First-principles data

[PBEsol on HSE06 geometries] wurtzite GaN (P63mc), Al on Ga's site next to Ca on Ga's site, charge 0, spin 1/2, about C1 symmetry, nucleus: Ga with 4 N at 1.93 to 1.95 Å, 3.38 Å from the atom with the most spin: quadrupole coupling eQVzz/h of ⁶⁹Ga = -2.41 MHz, net spin on the atom (in its Voronoi cell) = -0.001 electrons